Within PBEsol, NbAsP (Cm) is found to have a lattice parameter a of 9.099 Å, a lattice parameter b of 3.307 Å, a unit-cell parameter c of 13.39 Å, a crystal density of 6.605 g/cm³, an average nearest-neighbor distance of 2.513 Å and an interaxial angle β in the conventional cell of 97.03 degrees.

Within r2SCAN, TiCuRbN2 (P-4m2, #115) (uniaxially strained by -3% along [100]) (remark: doubtful) is found to have an effective mass of electrons of 0.44 m0.

Within r2SCAN, ZrGeSiO6 (P2) is found to have an effective mass of electrons of 0.76 m0.

Os2Nb (Fd-3m, #227) was studied in PBEsol, where its average volume per atom equals 15.7 Å³ per atom.